formula, space group, case, functional, remark, result
adsorbate-free Pt(111), -, "Co atom (in C12H9Co2O6; bonded to 4 C; one of 2 alike) of reacted dicobalt hexacarbonyl tert-butylacetylene (split into C12H9Co2O6 (on Pt) and H (on Pt)), coverage 0.94 per nm²", r2SCAN+rVV10, other products may be lower, "minimum bond distance r_min(Co–C) 1.73 angstrom; maximum bond distance r_max(Co–C) 1.97 angstrom; height along the surface normal, measured from the adsorbate-free slab's topmost heavy atom 2.2 angstrom"
conversion of [Ge(OH)₅]⁻ by C₂H₆O₂ into [Ge(C₂H₄O₂)(OH)₃]⁻ plus 2 H₂O in aqueous solution, -, "ligand, in any protonation state: ethylene glycol", r2SCAN-D4/SMD//B3LYP-D4 with 12 explicit outer waters, "not checked against measurements, and ωB97M-V/SMD's mean absolute error on binding constants is 2.5 log units", base-10 logarithm of the equilibrium constant at 25 °C 3.4
non-crystalline Ga-Zn oxide of metal composition Ga:Zn = 5:1, -, "O atom (bonded to 3 Ga; 3.37 Å from the defect) at an O vacancy (charge 0; the missing O was bonded to 3 Ga; nearest metals Ga at 1.5 Å, Ga at 1.7 Å, Ga at 2.9 Å, Ga at 3.0 Å and Zn at 3.5 Å)", DFT (r2SCAN), such values missed their lab check; a learned potential made the glass, ¹⁷O C_Q -3.28 MHz; EFG tensor asymmetry 0.51
monoclinic HfO₂, -, "nearest-neighbor Cuᵢ–Ba_Hf pair, charge +1, spin 1, about C1 symmetry, nucleus: O with 1 O at 2.04 Å and 4 Hf at 2.14 to 2.75 Å, 4.88 Å from the atom with the most spin", DD-PBE0 on HSE06 geometries, -, isotropic ¹⁷O HFCC -39.7 MHz; ¹⁷O dipolar hyperfine coupling T (A∥ = a_iso + 2T) -42.4 MHz; ¹⁷O NQCC -7.12 MHz; Voronoi spin population of the atom 0.509 electrons
cubic Si, Fd3̄m, "O_Si at the ESF on the (111) plane, charge 0, relative to its site in the bulk", PBEsol on rescaled r2SCAN geometries (VASP), not checked against measurements, site energy at 1.2 Å from the fault center (cubic stacking) 0.010 eV; site energy at 2.0 Å from the fault center (hexagonal stacking) 0.031 eV; site energy at 5.1 Å from the fault center (cubic stacking) -0.023 eV
amorphous In-Zn oxide (In:Zn = 5:1), -, hydroxyl's O at interstitial H (charge -1; with two electrons trapped on metals), DFT (r2SCAN), such values missed their lab check; a learned potential made the glass; most sites may ionize in a larger cell; some sites aren't minima in HSE06; most sites include a lasting rearrangement of the glass; most sites are probably less stable than at charge +1, "¹⁷O NMR quadrupolar coupling magnitude abs(C_Q), averaged over 29 sites 4.91 MHz; smallest absolute ¹⁷O quadrupole coupling constant C_Q among 29 sites 1.64 MHz; maximum absolute nuclear quadrupole coupling constant C_Q of oxygen-17 among 29 sites 6.83 MHz; spread (1 s.d.) in the absolute value of the nuclear quadrupole coupling constant C_Q of ¹⁷O among 29 sites 1.33 MHz; average magnitude of C_Q = e²qQ/h for ¹⁷O over the 7 sites with a bonding environment of 2 In and 1 Zn 4.32 MHz; average of abs(C_Q) for oxygen-17 over the 12 sites where it is bound to 3 In 4.92 MHz"
amorphous InGaZnO₄ surface with OH at an areal density of 6.9 nm⁻², -, "surface O atom (bonded to H and Ga, and to Hf of the adsorbate; 0.9 Å below the adsorbate-free surface's top heavy atom) beside intact adsorbed Hf(NEtMe)4, coverage 0.43 per nm²", r2SCAN on r2SCAN+rVV10 geometries, "one small patch, and a learned potential made the glass; the surface is metastable, as it has a lower form; at best metastable, as a reacted form is lower", ground-state partial charge on O from Bader analysis -1.35 e; Bader charge of O with the core hole (hole charge included) -0.84 e
Al3Sc, Pm-3m, "L12 structure, in shear on (111) along [-1-12], other stresses relaxed", RPBE, not checked against measurements; in r2SCAN an instability sets in before the peak, engineering shear strain γ at the ideal shear strength 31.5 %
gas-phase reaction Ru(acac)2(CO) + SiH3NHSiH3 → RuH(N(SiH3)2)(acac)2(CO), -, second reactant: a molecular model of an imide bridge; surface modeled: silicon nitride; acac: acetylacetonate, ωB97M-V//ωB97X-D3(BJ), not checked against measurements, "ΔH‡ (298 K, singlet path, vs. separated reactants) 115.5 kJ mol⁻¹"
anatase-based superlattice with TiO₂ and HfO₂ layers parallel to the (001) plane, -, "5 and 1 cation planes in turn, stress-free, space group C2", r2SCAN+rVV10, not checked against measurements, Hf-site ECoN 5.7; max. Hf displacement from ideal site 0.00 angstrom; max. O displacement from ideal site 0.23 angstrom
amorphous phase of In-Ga-Zn-O with 10:1:1 cation stoichiometry, -, "O atom (of a hydroxyl; neighbours In at 2.16 Å (which has 5 O), In at 2.29 Å (6 O), In at 2.46 Å (6 O); H at 0.972 Å; 0.97 Å from the defect) at interstitial H (charge +1; as a hydroxyl; nearest metals In at 2.7 Å, In at 2.7 Å, In at 2.7 Å, In at 3.2 Å and In at 3.2 Å), 1 eV broadening, energy scale calibrated to ZnO's measured peak", r2SCAN with a full core hole, such values missed their lab check; a learned potential made the glass; the structure isn't a minimum in HSE06, "oxygen K-edge XAS onset (0.25 Mb cross-section threshold) 533.56 eV; O K-edge XAS centroid (528–548 eV) 539.10 eV; O K-edge XAS peak position (1st of 2 peaks) 535.6 eV; E_peak (O K-edge XAS, 2nd of 2 peaks) 539.6 eV"
wurtzite AlN, P6₃mc, "nearest-neighbor Y_Al–Ti_Al pair, charge 0, spin 1/2, about Cs symmetry, nucleus: Ti with 4 N at 1.96 to 2.05 Å, part of the defect and with the most spin", hybrid DFT (HSE06), "transition-metal guests' couplings missed their lab check; much of the isotropic part may be the PAW potential's error; the orbital term is left out, and may be large", ⁴⁷Ti principal hyperfine coupling constant (smallest in magnitude) 9.56 MHz; ⁴⁷Ti hyperfine matrix eigenvalue with the second-largest absolute value 34.5 MHz; ⁴⁷Ti hyperfine matrix eigenvalue with the largest absolute value 61.2 MHz; core-polarization (CP) term of the ⁴⁷Ti contact hyperfine interaction 52.2 MHz
a-GeSe₂, -, "reaction Ge-Se + HF → Ge-F + H-Se of one molecule with one Ge-Se bond, at one 2.41 Å bond picked as typical, with the attacked Ge bonded to 4 Se, and the leaving Se to 2 Ge at an angle of 103° to the bond", r2SCAN+rVV10, "barely checked against measurements; a learned potential made the glass; probably about 0.2 eV too low, to judge by coupled cluster on molecules; includes a lasting rearrangement of the glass; a higher saddle may lie on the way", E(TS) − E(free molecule) − E(empty glass) 0.96 eV
non-crystalline Ga-Zn oxide of metal composition Ga:Zn = 1:2, -, "Ga atom (bonded to 5 O; 3.88 Å from the defect) at interstitial H (charge +1; as a hydroxyl; nearest metals Ga at 2.4 Å, Zn at 2.4 Å, Zn at 2.5 Å, Zn at 2.9 Å and Zn at 3.0 Å)", LAK on r2SCAN geometries, such values missed their lab check; a learned potential made the glass; includes a lasting rearrangement of the glass, ⁷¹Ga NMR quadrupolar coupling parameter C_Q 27.6 MHz
C on Si's site with added F near the interface of nitrided SiO2 on the polar faces of 4H-SiC, -, "3.2 Å into the 4H-SiC from interface 1, the Si face, (0001), of 4H-SiC against nitrided SiO2", HISS, one site in one model; not checked against measurements, "energy required to remove the F atom to a free neutral atom at fixed defect charge 0 1.77 eV; energy required to remove the F atom to a free neutral atom at fixed defect charge -1 1.82 eV; energy cost of removing the bound F as a free atom with EF at mid-gap of 4H-SiC 1.77 eV; fluorine binding energy referenced to the isolated atom in the n-type limit (Fermi energy at the CBM of 4H-SiC, positive if favorable) 1.82 eV"
V_O near the orthorhombic HfO₂(100)/amorphous SiO₂ interface, -, "4.6 Å into the amorphous SiO2 from interface 2, at a site bonded to 2 Si, Fermi level at the VBM of orthorhombic HfO2, against O2 molecules", DFT (r2SCAN), one site in one model; not checked against measurements, defect formation energy in charge state +1 5.34 eV; defect formation energy in charge state 0 5.39 eV
"bare Ge(100), with buckled dimers (p(2×2))", -, "surface Ge atom (bonded to 3 Ge, and to C of the adsorbate; 0.5 Å below the adsorbate-free surface's top heavy atom) beside intact adsorbed acetone, coverage 0.78 per nm²", HSE06 ΔSCF on r2SCAN+rVV10 geometries, a 3p hole stands in for the 3d one, "Ge 3d5/2 core-level binding energy (CLBE, from the surface's pre-adsorption vacuum level, aligned to one measured peak) 33.65 eV; ΔEB(Ge 3d5/2) relative to the substrate line -0.18 eV"
second transition state of Si-O bond rupture in the wet etching of SiO₂ by aqueous HF₂⁻ (cluster model Si(OH)₂F-OSi(OH)₃), -, "1 further explicit water, etchant at 1 mol/L, associative path; at this point: Si-O breaks and H transfer", ωB97M-V/SMD//B3LYP-D4, -, Wiberg bond index of the Si–O bond to the leaving group 0.35; IAO partial charge of the central Si 1.97 e; IAO partial charge of the leaving oxygen atom -0.92 e
fourth transition state in the aqueous cleavage of the Si-N bond of SiF3-N(SiH3)2 (a cluster model of silicon nitride) by water, -, "6 further explicit waters, in pure water, associative path; at this point: Si-N breaks", ωB97M-V/SMD//B3LYP-D4, -, Wiberg bond index of the Si–N bond to the leaving group 0.25; IAO partial charge of the central Si 2.03 e; IAO partial charge of the leaving nitrogen atom -1.14 e
short-circuited TiN(111)/HfO₂(001)/TiN(111) capacitor with a polar Pca2_1 film and Ti-terminated electrodes, -, "8 cation planes thick, rock-salt TiN strained to fit the film, abrupt single-domain model, polarization counted from cubic fluorite, with 1/2 O added for each outermost cation at its top interface, polarized toward the top interface, planes counted from the interface that the polarization points away from", r2SCAN+rVV10, not checked against measurements, average Bader charge of the cations in cation plane 1 2.17 e; average Bader charge of the cations in cation plane 2 2.65 e; average Bader charge of the cations in cation plane 3 2.65 e; average Bader charge of the cations in cation plane 4 2.66 e; average Bader charge of the cations in cation plane 5 2.66 e; average Bader charge of the cations in cation plane 6 2.65 e
gaseous Ni(CO)2(OH2), -, name: aquadicarbonylnickel, binary-encounter-Bethe (BEB) theory on G0W0 levels//ωB97X-D3(BJ), not checked against measurements, total ionization cross section at an incident electron energy of 50 eV 12.0 Å²; total ionization cross section at an incident electron energy of 70 eV 13.4 Å²; total ionization cross section at an incident electron energy of 100 eV 13.9 Å²; total ionization cross section at an incident electron energy of 200 eV 12.4 Å²; total ionization cross section at an incident electron energy of 500 eV 8.28 Å²; total ionization cross section at an incident electron energy of 1000 eV 5.31 Å²
gaseous SiMeCl, -, name: chloro(methyl)silicon, G0W0@ωB97X-D3(BJ)//ωB97X-D3(BJ), not checked against measurements, "binding energy of the occupied level numbered 7 from the HOMO, degenerate sets counted once 22.9 eV; binding energy of the occupied level numbered 8 from the HOMO, degenerate sets counted once 25.1 eV"
"antipolar orthorhombic HfO₂ (space group 61, Pbca) with Y occupying 12.5% of cation sites and compensating vacancies on 3.12% of O sites, dopant layers filling adjacent cation planes in turn along the polar phase's c axis", -, "stress-free, Hf28Y4O62 cell", DFT-PBEsol, -, shortest pseudocubic lattice parameter 5.040 angstrom; bpc (apc ≤ bpc ≤ cpc) 5.096 angstrom; longest pseudocubic lattice constant 5.216 angstrom
W, Im-3m, "ordered alloy with Si on 1 of 16 W sites, neutral W15Si cell of symmetry Pm-3m, in tension along [100], other stresses relaxed", RPBE, -, tensile stress (true) at 1% extension 3.32 GPa; tensile stress (true) at 2.5% extension 7.90 GPa; tensile stress (true) at 5% extension 14.3 GPa; tensile stress (true) at 7.5% extension 18.9 GPa; tensile stress (true) at 10% extension 21.1 GPa; tensile stress (true) at 12.5% extension 22.4 GPa